First-principles data

Within TASK, near-interfacial V_O in an amorphous HfO2/SiO2 bilayer, both layers amorphous (depth in a-SiO2 = 1.5 Å, relative to interface 1) (remark: one site in one model; the carrier is trapped on other atoms nearby; the same calculation in HSE06 missed its lab check) is found to have a (0/-1) charge transition level above the VBM of amorphous HfO2 of 4.94 eV and a (-1/-2) charge transition level above the VBM of amorphous HfO2 of 5.11 eV.